Computed values

K₂Mn₃S₄ (P2/c, monoclinic), neutral vacant manganese site (site 2 of 2), pure-element reservoirs, 36-atom supercell by r²SCAN+rVV10 (remark: not the ground state) → E_f 2.18 eV
Sr₃Ir₂Ga₄ (C2/m, monoclinic) by vdW-DF → density of states within about 0.2 eV of the Fermi energy 0.594 states/eV per atom